First-principles data

When an ordered monolayer of the thiol C10H5F17S (R-SH → RS* + H*, R = 1H,1H,2H,2H-perfluorodecyl, H* on a surface anion) on uncoated rutile-phase TiO2(110) (2.61 molecules per nm², 1 per cell) is calculated with r2SCAN+rVV10 on rev-vdW-DF2 geometries (remark: this kind of calculation missed its lab check; sensitive to the slab's thickness; such changes were mostly too negative), the coating-induced vacuum level shift without band bending is 0.30 eV.